Task: estimate the r²SCAN result for a neutral missing Ti atom (V$_{\mathrm{Ti}}$) in lutetium titanate (Lu$_2$Ti$_2$O$_7$) [C2/m] (33-atom cell, from the pure elements).
Answer: formation energy 16.66 eV

Q: What does GGA-PBEsol give for a neutral missing Se atom (V$_{\mathrm{Se}}$) in ordered Mg$_{0.25}$Cd$_{0.75}$Se$_{0.25}$Te$_{0.75}$ [Amm2] (32-atom cell, from the pure elements)?
A: The formation energy is 2.75 eV.

Task: estimate the r²SCAN result for neutral antisite In on the Mg sublattice (In$_{\mathrm{Mg}}$) (site 3 of 5) in Mg$_{14}$InBi [P4/mmm] (32-atom cell, from the pure elements).
Answer: formation energy 0.03 eV

Q: What does SevenNet-0 (machine-learned potential) give for a neutral missing F atom (V$_{\mathrm{F}}$) (site 2 of 2) in lithium hexafluoroplumbate (Li$_2$PbF$_6$) [R3] (36-atom cell, from the pure elements)?
A: The formation energy is 2.00 eV.

Task: estimate the LDA result for a neutral missing Be atom (V$_{\mathrm{Be}}$) (site 1 of 2) in Be$_2$Ru [P6$_3$/mmc] (36-atom cell, Be-rich) (remark: doubtful: it includes the strain energy of another functional's geometry).
Answer: formation energy 2.06 eV

Task: estimate the r2SCAN+D3(BJ) result for a neutral Sn-on-Se antisite (site 3 of 5) in HfSn3S3Se5 [P3m1] (36-atom cell, from the pure elements) (remark: doubtful: it includes the strain energy of another functional's geometry).
Answer: formation energy 1.32 eV

Q: What does GGA-PBEsol give for a neutral Ga vacancy in V3GaN [Cmcm] (30-atom cell, from the pure elements)?
A: The formation energy is 2.78 eV.

Task: estimate the r²SCAN result for a neutral Zn-on-Si antisite in Sc3CuZn3Si2 [P31m] (27-atom cell, from the pure elements).
Answer: formation energy 1.02 eV

Task: estimate the HSE result for a neutral missing Cu atom (V$_{\mathrm{Cu}}$) in Nb$_3$Cu [P4/nmm] (32-atom cell, Cu-rich) (remark: doubtful: it includes the strain energy of another functional's geometry).
Answer: formation energy 1.65 eV

Q: What does LDA give for a neutral Zn vacancy (site 4 of 4) in CdZn4Te5 [Cm] (30-atom cell, from the pure elements) (remark: doubtful: it includes the strain energy of another functional's geometry)?
A: The formation energy is 2.45 eV.

Q: What does r²SCAN give for a neutral missing Ti atom (V$_{\mathrm{Ti}}$) in Ti$_4$P$_3$ [I$\bar{4}$3d] (28-atom cell, P-rich)?
A: The formation energy is -0.13 eV.

Task: estimate the HSE result for a neutral missing La atom (V$_{\mathrm{La}}$) in CaLa$_2$O$_4$ [Fd$\bar{3}$m] (28-atom cell, from the pure elements) (remark: doubtful: it includes the strain energy of another functional's geometry).
Answer: formation energy 13.21 eV

Task: estimate the GGA-PBEsol result for a neutral Ni vacancy (site 3 of 3) in Ni5ZnAl2 [Cmmm] (32-atom cell, from the pure elements).
Answer: formation energy 1.61 eV

Task: estimate the SOGGA result for neutral antisite Co on the Pd sublattice (Co$_{\mathrm{Pd}}$) in CoPdNi$_2$ [Cm] (36-atom cell, from the pure elements) (remark: doubtful: it includes the strain energy of another functional's geometry).
Answer: formation energy 0.15 eV

Q: What does HSE give for a neutral native Lu interstitial (Lu$_{\mathrm{i}}$) in Lu$_3$AlO$_6$ [R$\bar{3}$] (40-atom cell, from the pure elements) (remark: doubtful: it includes the strain energy of another functional's geometry)?
A: The formation energy is 5.70 eV.

Task: estimate the SevenNet-0 (machine-learned potential) result for neutral antisite Cu on the Ni sublattice (Cu$_{\mathrm{Ni}}$) (next to 2 Cu and 10 Ni) in Ni$_8$Cu [I4/mmm] (27-atom cell, Ni-rich).
Answer: formation energy -0.09 eV